When monoclinic bismuth oxide is calculated with a fit to the RPA's screening (on r2SCAN's bands), the range-separation parameter is 1.29 Å⁻¹.
When ordered Sc1.5In1.5NOF10 (P-1, No. 2) is calculated with a fit to the RPA's screening (on r2SCAN's bands), the range-separation parameter is 1.38 Å⁻¹.